Simulation summary

At the HSE06-D3(BJ)//r2SCAN+rVV10 level, the reaction O-H* + Ti(NMe2)4 → O-Ti(NMe2)3* + HNMe2 (first ligand exchange) on Si(100)-2×1 saturated with coadsorbed OH and H (one pair per dimer, all OH on one side of the row) (calculated in a cell of 1.18 square nanometers) (remark: its k-points omit Γ, so the gap may be too wide) shows a theoretical pre-reaction bandgap of the thin slab with surface states included of 1.99 eV, a pre-reaction HOMO level of the slab relative to E_vac of -5.25 eV, a vacuum-referenced LUMO level of the slab prior to the reaction of -3.26 eV, a theoretical E_gap (thin slab, incl. surface states, TS) of 2.00 eV, a theoretical thin-slab band gap with surface states for the product surface after any gaseous product has desorbed of 1.99 eV and an E_HOMO (slab, vs. vacuum, after reaction, any gas product removed) of -4.63 eV.